Relaxed structures from a DFT study of these cases:
- an N vacancy with added 2 H near the interface of Si3N4 on Si(001)
- an N vacancy near the interface of Si3N4 on Si(001)

They can include metastable forms and reference structures, such as a clean host or a free molecule. Learned potentials proposed many of the starting structures, and made any amorphous part.

A periodic cell (H20N71Si163, charge +1), relaxed in r2SCAN:
254
Lattice="11.5491 0 0 0 11.5491 0 0.5542 0.4135 28.1478" pbc="T T T"
N 6.846 3.532 0.008
N 11.381 5.032 0.071
Si 6.591 8.956 0.07
N 6.573 10.646 0.127
H 0.087 5.994 0.265
N 4.028 3.957 0.459
N 4.168 0.239 0.577
Si 9.723 0.459 0.814
Si 9.915 4.543 0.968
Si 9.734 8.464 0.978
Si 2.466 3.48 1.134
Si 5.635 3.803 1.204
Si 2.552 11.536 1.23
Si 2.815 7.73 1.317
Si 5.654 11.419 1.422
Si 5.214 7.83 1.542
Si 9.966 2.367 2.224
Si 2.117 5.669 2.336
Si 9.761 6.374 2.369
Si 5.881 5.802 2.507
Si 9.63 10.199 2.489
Si 5.989 1.924 2.576
Si 2.162 9.644 2.562
Si 2.26 1.817 2.693
Si 5.714 9.673 2.929
Si 8.03 2.155 3.726
Si 0.175 6.041 3.695
Si 0.199 2.139 3.789
Si 7.867 6.038 3.771
Si 0.1 9.874 3.765
Si 3.957 5.761 3.882
Si 4.137 1.924 4.049
Si 7.821 9.836 3.954
Si 3.832 9.724 4.215
Si 0.176 4.096 5.111
Si 7.92 4.067 5.119
Si 0.158 7.91 5.133
Si 0.159 0.212 5.192
Si 7.883 0.258 5.224
Si 7.842 7.871 5.241
Si 4.035 3.916 5.3
Si 3.936 7.687 5.313
Si 3.993 0.111 5.487
Si 9.819 4.037 6.515
Si 9.802 7.835 6.544
Si 9.8 0.159 6.594
Si 2.052 4.01 6.567
Si 6.008 4.011 6.562
Si 2.006 7.821 6.609
Si 5.917 7.818 6.597
Si 2.003 0.182 6.689
Si 6 0.166 6.682
Si 9.799 2.126 7.914
Si 9.803 5.925 7.929
Si 9.795 9.742 7.937
Si 2.024 2.129 7.991
Si 5.962 2.123 7.981
Si 2.039 5.909 7.963
Si 5.953 5.91 7.96
Si 2.047 9.741 7.969
Si 5.955 9.733 7.972
Si 3.993 2.124 9.3
Si 7.897 2.115 9.315
Si 3.993 5.928 9.288
Si 7.879 5.917 9.304
Si 11.692 5.9 9.339
Si 3.995 9.742 9.299
Si 7.878 9.703 9.325
Si 11.695 9.713 9.347
Si 11.667 2.118 9.353
Si 3.987 11.694 10.593
Si 7.885 11.687 10.591
Si 11.686 11.686 10.627
Si 3.984 4.04 10.684
Si 7.872 4.034 10.707
Si 11.69 4.027 10.746
Si 3.994 7.818 10.699
Si 7.867 7.785 10.729
Si 11.701 7.786 10.745
Si 5.937 11.692 11.891
Si 5.911 4.043 12.034
Si 9.776 11.632 11.981
Si 2.069 11.712 11.958
Si 2.089 4.042 12.092
Si 9.773 4.032 12.105
Si 9.778 7.748 12.12
Si 2.089 7.796 12.116
Si 5.913 7.788 12.079
Si 5.888 2.046 13.248
Si 9.779 2.019 13.287
Si 2.099 2.063 13.348
Si 2.038 9.813 13.334
Si 5.973 9.807 13.281
Si 9.769 9.718 13.376
Si 5.885 5.884 13.541
Si 2.105 5.893 13.593
Si 9.781 5.879 13.609
Si 7.809 1.947 14.529
Si 11.694 2.026 14.63
Si 4.028 9.922 14.551
Si 4.039 2.078 14.694
Si 7.841 9.688 14.717
Si 11.68 9.751 14.736
Si 7.789 5.822 14.941
Si 11.74 5.891 15.008
Si 4.016 5.883 15.058
Si 7.781 3.689 16.042
Si 4.078 8.144 15.991
Si 7.835 11.668 15.971
Si 11.623 11.71 16.04
Si 4.027 11.734 16.067
Si 11.662 3.788 16.18
Si 7.755 7.828 16.219
Si 11.798 7.942 16.268
Si 4.045 3.726 16.385
H 9.633 9.811 17.135
Si 9.671 0.672 17.328
Si 9.671 3.129 17.27
Si 2.033 11.705 17.337
Si 9.735 8.327 17.372
Si 2.298 8.593 17.41
Si 5.99 11.623 17.404
Si 1.979 3.164 17.495
Si 5.845 8.441 17.503
Si 6.084 3.158 17.626
N 6.017 10.056 18.229
N 2.123 10.195 18.254
N 1.84 1.609 18.387
N 6.184 1.496 18.469
H 1.884 4.22 18.553
N 2.683 7.385 18.609
N 5.542 7.252 18.749
N 9.472 3.981 18.824
H 6.272 6.549 18.82
N 6.447 4.284 18.948
H 6.799 10.036 18.895
H 11.595 7.572 19.194
Si 10.881 4.93 19.326
Si 4.055 6.723 19.423
N 3.842 4.992 19.509
Si 10.037 11.315 19.506
N 11.181 10.009 19.586
Si 7.991 4.051 19.672
Si 1.411 7.4 19.745
Si 9.872 8.821 19.664
Si 1.307 10.197 19.804
H 10.299 1.968 19.933
Si 1.038 1.547 19.957
N 10.895 1.157 20.077
Si 6.323 1.653 20.219
Si 5.226 4.254 20.228
N 8.837 10.226 20.238
Si 2.348 4.523 20.374
N 1.02 3.213 20.523
N 7.705 2.605 20.65
N 1.523 5.985 20.588
N 5.009 2.652 20.734
N 1.781 8.82 20.662
H 4.093 10.47 20.811
N 1.695 11.619 20.774
N 9.263 7.821 20.988
H 6.229 8.731 20.951
N 8.25 5.071 21.06
N 10.78 5.138 21.199
H 0.734 5.861 21.237
N 4.009 7.183 21.162
N 5.878 0.505 21.516
N 5.657 5.134 21.645
H 6.459 5.744 21.584
Si 8.398 9.275 21.635
Si 9.446 6.186 21.673
Si 3.115 8.528 21.67
N 6.659 9.213 21.741
Si 11.322 3.569 21.827
N 3.946 10.213 21.799
Si 8.321 3.587 21.945
N 3.096 4.379 21.923
Si 4.876 1.794 22.219
N 9.86 2.816 22.239
Si 4.184 5.754 22.229
Si 5.763 10.542 22.337
Si 2.602 11.508 22.273
N 3.183 1.553 22.464
H 11.605 8.836 22.479
H 11.05 11.583 22.797
Si 2.506 3.107 22.899
N 11.356 8.022 23.03
N 0.804 3.08 23.119
N 2.518 8.22 23.161
N 8.99 9.556 23.262
N 9.273 6.457 23.41
N 8.069 3.805 23.652
N 8.258 0.961 23.816
N 5.466 2.064 23.84
Si 9.194 2.418 23.796
Si 9.859 8.098 23.832
N 2.117 10.86 23.838
N 10.913 11.541 23.805
N 4.198 5.995 23.937
Si 1.186 7.506 23.872
N 1.397 5.852 24.019
N 6.08 10.836 24.018
Si 9.251 11.098 24.186
N 3.048 3.54 24.439
H 0.59 5.368 24.403
H 4.431 7.917 24.37
Si 6.632 0.92 24.454
Si 8.402 5.323 24.464
Si 2.699 9.296 24.464
N 4.351 8.86 24.741
Si 12.006 2.796 24.773
Si 2.816 5.238 24.762
Si 0.798 11.576 24.793
N 7.044 6.286 24.874
N 10.314 2.536 25.003
Si 5.487 5.661 25.017
Si 4.466 2.818 25.097
N 1.429 8.438 25.349
Si 5.623 9.782 25.338
N 1.296 1.528 25.503
N 10.127 8.407 25.555
N 11.962 4.136 25.838
N 5.227 4.168 25.797
N 8.824 10.852 25.854
N 9.116 4.877 25.991
N 6.606 1.029 26.191
Si 10.328 3.733 26.203
N 11.904 10.726 26.151
N 3.935 1.736 26.316
N 7.013 8.845 26.271
Si 11.678 9.044 26.278
Si 6.789 7.077 26.435
Si 8.842 9.235 26.354
N 2.802 5.395 26.494
N 4.78 10.607 26.534
N 5.202 6.55 26.565
Si 2.307 1.74 26.927
Si 8.025 0.401 27.044
Si 5.059 0.66 27.013
Si 1.406 4.599 27.136
Si 4.433 5.105 27.078
H 4.125 10.042 27.061
H 10.312 3.239 27.577
Si 8.586 5.069 27.665
N 7.816 6.583 27.669
Si 12.009 11.089 27.837
N 9.062 1.341 27.899
N 2.053 3.205 27.907
H 2.998 8.328 28.031
N 11.621 9.256 28.035
N 2.046 11.903 27.978
H 7.743 2.979 28.112
H 8.408 7.306 28.066
N 8.866 9.007 28.061

A periodic cell (H20N71Si163, charge +1), relaxed in r2SCAN:
254
Lattice="11.5491 0 0 0 11.5491 0 0.5542 0.4135 28.1478" pbc="T T T"
N 11.364 5.023 0.041
Si 6.566 8.948 0.065
N 6.551 10.638 0.111
H 0.061 5.99 0.217
N 4.007 3.945 0.428
N 4.151 0.238 0.559
Si 9.7 0.455 0.796
Si 9.907 4.537 0.962
Si 9.711 8.453 0.978
Si 2.448 3.476 1.12
Si 5.61 3.798 1.191
Si 2.539 11.533 1.226
Si 2.807 7.73 1.325
Si 5.638 11.419 1.406
Si 5.203 7.827 1.549
Si 9.958 2.359 2.218
Si 2.113 5.668 2.339
Si 9.76 6.367 2.369
Si 5.874 5.796 2.504
Si 9.622 10.197 2.482
Si 5.979 1.922 2.568
Si 2.16 9.645 2.57
Si 2.256 1.818 2.688
Si 5.711 9.679 2.925
Si 8.024 2.155 3.724
Si 0.175 6.044 3.701
Si 0.195 2.138 3.788
Si 7.865 6.034 3.771
Si 0.096 9.876 3.766
Si 3.958 5.761 3.888
Si 4.135 1.923 4.049
Si 7.819 9.839 3.957
Si 3.836 9.726 4.22
Si 0.182 4.095 5.114
Si 7.928 4.065 5.124
Si 0.166 7.914 5.142
Si 0.166 0.212 5.198
Si 7.89 0.26 5.231
Si 7.85 7.872 5.244
Si 4.046 3.915 5.304
Si 3.951 7.691 5.322
Si 4.005 0.113 5.494
Si 9.83 4.041 6.523
Si 9.811 0.164 6.606
Si 2.064 4.012 6.57
Si 6.02 4.013 6.57
Si 2.021 7.828 6.617
Si 5.934 7.823 6.613
Si 9.81 7.842 6.556
Si 2.015 0.184 6.695
Si 6.012 0.17 6.694
Si 9.82 2.132 7.927
Si 9.821 5.929 7.943
Si 2.045 2.134 7.996
Si 5.984 2.128 7.995
Si 2.061 5.912 7.967
Si 5.976 5.912 7.973
Si 2.073 9.747 7.983
Si 5.983 9.74 7.996
Si 9.815 9.749 7.957
Si 4.015 2.13 9.309
Si 7.922 2.125 9.332
Si 4.015 5.93 9.298
Si 7.902 5.921 9.326
Si 11.72 5.907 9.348
Si 4.022 9.749 9.321
Si 11.695 2.127 9.364
Si 7.907 9.718 9.362
Si 11.724 9.72 9.364
Si 4.023 0.159 10.613
Si 7.927 0.163 10.63
Si 11.729 11.698 10.642
Si 4.011 4.044 10.697
Si 7.905 4.038 10.735
Si 4.025 7.816 10.715
Si 11.731 4.037 10.76
Si 7.898 7.786 10.758
Si 11.74 7.788 10.759
Si 5.97 11.723 11.922
Si 2.11 0.177 11.983
Si 9.836 11.664 12.014
Si 2.126 4.049 12.118
Si 5.934 4.048 12.054
Si 9.822 4.042 12.123
Si 9.824 7.745 12.139
Si 2.128 7.791 12.141
Si 5.938 7.79 12.107
Si 5.921 2.072 13.301
Si 9.875 2.052 13.339
Si 2.084 9.816 13.345
Si 5.996 9.825 13.288
Si 2.155 2.076 13.384
Si 9.813 9.728 13.373
Si 2.156 5.891 13.634
Si 5.914 5.876 13.57
Si 9.843 5.876 13.64
Si 7.883 1.979 14.532
Si 4.063 9.952 14.579
Si 11.794 2.058 14.724
Si 7.879 9.697 14.696
Si 11.721 9.747 14.733
Si 4.068 2.108 14.766
Si 7.838 5.812 14.942
Si 4.061 5.878 15.12
Si 11.803 5.858 15.065
Si 7.872 11.682 15.935
Si 4.131 8.168 16.007
Si 7.912 3.698 16.071
Si 11.666 11.687 16.052
Si 4.029 11.755 16.124
Si 7.783 7.831 16.18
Si 11.854 3.786 16.346
Si 11.846 7.94 16.262
Si 4.089 3.717 16.512
H 9.644 9.764 17.173
Si 9.701 0.634 17.309
Si 9.799 3.102 17.324
Si 9.757 8.271 17.337
Si 2.339 8.615 17.412
Si 2.021 11.698 17.413
Si 6.04 11.66 17.379
Si 5.919 8.504 17.498
Si 6.2 3.177 17.62
Si 2.123 3.204 17.922
N 6.088 10.111 18.207
N 2.106 10.175 18.307
N 1.735 1.53 18.515
N 6.269 1.51 18.453
H 11.622 5.234 18.546
N 2.774 7.401 18.588
N 5.672 7.404 18.829
N 9.62 3.88 18.919
N 6.623 4.285 18.939
H 6.394 6.691 18.892
H 6.864 10.084 18.883
H 11.668 7.479 19.061
N 4.11 5.107 19.403
Si 4.176 6.814 19.415
Si 9.939 11.163 19.453
Si 9.813 8.698 19.637
N 11.119 9.883 19.558
Si 8.124 3.997 19.705
Si 11.097 4.462 19.673
Si 1.457 7.322 19.672
Si 1.23 10.112 19.828
Si 0.787 1.426 19.995
Si 2.591 4.473 20
N 10.688 0.944 20.211
Si 6.351 1.641 20.197
H 10.055 1.738 20.225
Si 5.392 4.292 20.194
N 8.741 10.087 20.157
N 0.52 3.126 20.428
N 1.572 5.815 20.36
N 7.732 2.562 20.68
N 5.061 2.686 20.687
N 1.729 8.717 20.657
H 4.04 10.454 20.777
N 1.546 11.536 20.832
H 6.206 8.749 20.888
N 9.236 7.748 20.999
N 8.289 5.015 21.104
N 3.994 7.17 21.158
N 10.825 5.117 21.292
H 1.172 5.738 21.287
N 5.846 0.483 21.466
Si 8.352 9.208 21.617
N 3.074 4.308 21.725
N 5.693 5.127 21.672
H 6.443 5.804 21.669
Si 9.465 6.144 21.703
Si 3.083 8.502 21.663
N 6.612 9.179 21.723
N 3.898 10.194 21.765
Si 11.222 3.509 21.931
Si 8.256 3.554 22.008
Si 4.854 1.785 22.149
Si 4.156 5.697 22.16
N 3.153 1.533 22.348
N 9.78 2.773 22.328
Si 5.728 10.523 22.303
Si 2.551 11.479 22.256
H 11.565 8.804 22.45
Si 2.492 3.091 22.787
H 11.016 11.571 22.794
N 11.327 8.008 23.029
N 0.798 3.007 23.095
N 2.49 8.217 23.158
N 8.955 9.523 23.241
N 9.27 6.421 23.434
N 7.997 3.778 23.714
N 8.217 0.929 23.827
N 5.422 2.021 23.791
Si 9.833 8.074 23.833
N 2.107 10.854 23.845
N 10.885 11.51 23.803
Si 9.126 2.393 23.868
N 1.384 5.83 23.944
N 4.164 5.954 23.873
Si 1.161 7.494 23.861
N 6.04 10.806 23.99
Si 9.221 11.066 24.175
N 3.04 3.521 24.329
H 0.567 5.338 24.291
H 4.405 7.902 24.345
Si 6.585 0.886 24.432
Si 8.376 5.306 24.485
Si 2.675 9.282 24.467
Si 2.792 5.204 24.707
N 4.322 8.831 24.747
Si 11.992 2.763 24.762
Si 0.774 11.555 24.788
N 7.017 6.277 24.86
N 10.295 2.511 25.028
Si 4.435 2.796 25.04
Si 5.456 5.643 24.969
N 1.401 8.41 25.345
Si 5.594 9.763 25.325
N 1.276 1.506 25.502
N 10.1 8.391 25.553
N 5.197 4.145 25.745
N 11.955 4.127 25.797
N 8.798 10.828 25.845
N 9.107 4.866 26.004
N 11.89 10.705 26.148
N 6.573 1.011 26.168
Si 10.328 3.729 26.207
N 3.906 1.736 26.287
N 6.981 8.829 26.266
Si 11.652 9.025 26.276
N 2.783 5.353 26.439
Si 6.749 7.06 26.419
Si 8.813 9.215 26.354
N 5.162 6.525 26.524
N 4.746 10.601 26.512
Si 2.285 1.727 26.922
Si 5.028 0.656 26.991
Si 4.412 5.072 27.035
H 4.096 10.038 27.045
Si 7.999 11.938 27.025
Si 1.388 4.584 27.106
H 10.351 3.252 27.589
Si 8.563 5.062 27.671
N 7.775 6.567 27.658
Si 11.99 11.075 27.832
N 9.039 1.335 27.876
N 2.029 3.196 27.896
H 2.99 8.325 28.037
N 11.597 9.241 28.032
N 2.028 11.893 27.977
H 7.721 2.968 28.104
N 7.376 3.934 28.144
H 8.356 7.296 28.06
N 8.839 8.988 28.06

A periodic cell (H20N71Si163, net moment 1 μB), relaxed in r2SCAN:
254
Lattice="11.5491 0 0 0 11.5491 0 0.5542 0.4135 28.1478" pbc="T T T"
N 6.823 3.545 0.01
Si 6.556 8.973 0.046
N 11.37 5.048 0.078
N 6.547 10.664 0.117
H 0.042 6.027 0.222
N 4.001 3.963 0.435
N 4.146 0.279 0.562
Si 9.699 0.478 0.799
Si 9.899 4.565 0.964
Si 9.706 8.486 0.969
Si 2.444 3.49 1.119
Si 5.602 3.818 1.191
Si 2.537 11.559 1.219
Si 2.807 7.744 1.325
Si 5.632 11.441 1.4
Si 5.205 7.851 1.544
Si 9.957 2.382 2.221
Si 2.112 5.681 2.341
Si 9.757 6.394 2.373
Si 5.87 5.817 2.501
Si 9.624 10.215 2.491
Si 5.979 1.94 2.568
Si 2.161 9.663 2.564
Si 2.257 1.835 2.693
Si 5.708 9.698 2.922
Si 8.026 2.165 3.723
Si 0.174 6.054 3.698
Si 0.196 2.149 3.788
Si 7.864 6.047 3.769
Si 0.098 9.885 3.765
Si 3.958 5.772 3.888
Si 4.138 1.932 4.049
Si 7.817 9.849 3.954
Si 3.835 9.738 4.217
Si 0.188 4.106 5.115
Si 7.933 4.075 5.121
Si 0.17 7.921 5.142
Si 0.171 0.221 5.197
Si 7.895 0.268 5.229
Si 7.851 7.881 5.243
Si 4.051 3.925 5.305
Si 3.954 7.699 5.322
Si 4.008 0.12 5.495
Si 9.838 4.043 6.521
Si 9.816 0.166 6.602
Si 2.071 4.014 6.571
Si 6.029 4.016 6.566
Si 2.025 7.828 6.617
Si 5.938 7.825 6.611
Si 9.815 7.843 6.552
Si 2.02 0.187 6.695
Si 6.018 0.17 6.69
Si 9.833 2.132 7.924
Si 9.83 5.93 7.942
Si 2.057 2.133 7.998
Si 5.995 2.127 7.987
Si 2.07 5.912 7.969
Si 5.984 5.911 7.97
Si 2.078 9.747 7.98
Si 5.989 9.741 7.992
Si 9.824 9.749 7.952
Si 4.033 2.123 9.305
Si 7.934 2.122 9.322
Si 4.028 5.92 9.296
Si 7.913 5.914 9.321
Si 11.728 5.899 9.349
Si 4.029 9.736 9.313
Si 11.708 2.12 9.364
Si 7.917 9.709 9.351
Si 11.73 9.712 9.361
Si 7.941 0.156 10.612
Si 4.037 11.695 10.599
Si 11.745 11.688 10.64
Si 4.029 4.032 10.696
Si 7.912 4.027 10.729
Si 4.039 7.805 10.708
Si 7.911 7.781 10.75
Si 11.744 4.027 10.762
Si 11.753 7.784 10.76
Si 5.989 11.694 11.899
Si 2.132 11.712 11.976
Si 9.845 11.652 12.003
Si 2.146 4.032 12.115
Si 5.951 4.03 12.059
Si 9.828 4.028 12.117
Si 9.835 7.732 12.136
Si 2.147 7.771 12.136
Si 5.955 7.767 12.097
Si 5.911 2.031 13.278
Si 9.863 2.035 13.331
Si 2.132 9.8 13.33
Si 6.047 9.799 13.27
Si 2.154 2.058 13.38
Si 9.834 9.721 13.364
Si 2.175 5.874 13.629
Si 5.935 5.865 13.572
Si 9.85 5.86 13.631
Si 7.861 1.915 14.516
Si 4.125 9.929 14.565
Si 11.787 2.059 14.715
Si 7.914 9.651 14.712
Si 11.768 9.737 14.697
Si 4.07 2.08 14.762
Si 7.857 5.782 14.954
Si 11.813 5.83 15.044
Si 4.084 5.866 15.118
Si 7.906 11.63 15.944
Si 7.852 3.637 16.037
Si 4.241 8.159 16.004
Si 11.651 11.677 16.012
Si 4.056 11.718 16.119
Si 7.895 7.794 16.216
Si 0.351 7.931 16.194
Si 11.79 3.777 16.351
Si 4.049 3.701 16.49
Si 9.73 2.967 17.24
H 9.718 9.716 17.285
Si 9.733 0.507 17.363
Si 9.867 8.231 17.411
Si 2.416 8.658 17.363
Si 6.07 11.618 17.412
Si 2.011 11.705 17.394
Si 6.027 8.447 17.546
Si 6.143 3.135 17.621
Si 2.081 3.218 17.895
N 6.152 10.069 18.23
N 1.995 10.181 18.264
N 1.77 1.529 18.465
N 6.257 1.478 18.467
N 3.098 7.582 18.543
H 0.701 7.903 18.583
H 10.806 5.432 18.683
N 9.379 3.684 18.781
N 6.508 4.255 18.925
N 5.825 7.323 18.866
H 6.605 6.69 18.998
H 6.871 10.096 18.973
H 10.212 3.739 19.357
N 3.989 5.075 19.406
Si 4.301 6.758 19.412
Si 1.741 7.441 19.535
Si 9.915 11.084 19.638
Si 8.002 3.993 19.688
Si 10.313 8.146 19.755
N 11.071 9.768 19.788
N 1.437 5.863 19.918
Si 1.207 10.108 19.857
Si 0.897 1.468 20.018
Si 2.346 4.399 20.003
Si 11.307 5.971 19.966
N 10.806 0.955 20.113
H 10.144 1.725 20.124
Si 6.328 1.618 20.234
Si 5.259 4.242 20.176
N 0.854 3.118 20.542
N 8.562 10.588 20.469
N 1.839 8.744 20.633
N 4.975 2.635 20.668
N 7.638 2.615 20.732
H 4.058 10.468 20.829
N 1.601 11.528 20.818
N 8.285 5.059 21.05
N 9.14 7.848 21.043
H 6.183 8.677 21.009
N 3.985 7.155 21.146
N 5.813 0.495 21.507
N 10.836 5.291 21.461
H 6.4 5.73 21.632
Si 8.341 9.369 21.593
N 2.96 4.404 21.715
N 5.631 5.074 21.652
Si 3.129 8.515 21.685
Si 11.289 3.605 21.822
Si 9.363 6.232 21.769
N 6.595 9.174 21.797
N 3.916 10.207 21.816
Si 8.272 3.605 21.977
Si 4.109 5.69 22.148
Si 4.812 1.79 22.165
N 9.819 2.852 22.246
Si 5.735 10.534 22.332
Si 2.555 11.494 22.271
N 3.117 1.557 22.398
H 11.521 8.859 22.456
Si 2.425 3.138 22.758
H 11.007 11.611 22.794
N 0.753 3.112 23.128
N 11.297 8.073 23.056
N 2.484 8.245 23.164
N 8.929 9.578 23.286
N 9.192 6.506 23.483
N 8.034 3.833 23.683
N 8.224 0.989 23.824
N 5.412 2.061 23.797
Si 9.167 2.44 23.798
Si 9.793 8.145 23.844
N 10.877 11.567 23.804
N 4.141 5.981 23.871
Si 1.137 7.532 23.852
N 2.094 10.879 23.863
N 1.365 5.881 23.971
N 6.046 10.854 24.019
H 0.529 5.334 24.09
Si 9.208 11.112 24.167
N 3.021 3.554 24.31
Si 6.592 0.941 24.428
H 4.403 7.945 24.357
Si 8.353 5.345 24.495
Si 2.662 9.309 24.472
Si 2.762 5.228 24.704
Si 11.975 2.817 24.764
N 4.312 8.87 24.766
Si 0.762 11.597 24.787
N 6.982 6.291 24.887
N 10.279 2.554 25.015
Si 4.409 2.832 25.023
Si 5.419 5.675 24.972
Si 5.586 9.808 25.331
N 1.393 8.442 25.351
N 1.254 1.549 25.511
N 10.094 8.427 25.575
N 5.174 4.173 25.75
N 11.93 4.154 25.836
N 8.791 10.877 25.857
N 9.085 4.903 26.015
N 6.571 1.062 26.178
Si 10.301 3.757 26.201
N 11.876 10.742 26.15
N 3.891 1.772 26.288
N 6.972 8.859 26.286
Si 11.643 9.058 26.269
N 2.767 5.37 26.447
Si 6.725 7.082 26.429
Si 8.81 9.26 26.352
N 5.135 6.556 26.547
N 4.752 10.639 26.534
Si 2.271 1.761 26.916
Si 7.991 0.426 27.025
Si 5.023 0.703 26.984
Si 4.394 5.093 27.036
H 4.081 10.085 27.048
Si 1.374 4.613 27.117
H 10.284 3.283 27.587
Si 8.551 5.096 27.672
N 7.75 6.596 27.679
Si 11.984 11.103 27.828
N 9.021 1.359 27.91
N 2.017 3.222 27.915
H 2.982 8.335 28.041
N 11.596 9.274 28.036
N 2.019 11.924 27.981
H 7.722 2.993 28.108
H 8.348 7.328 28.052
N 8.832 9.02 28.065
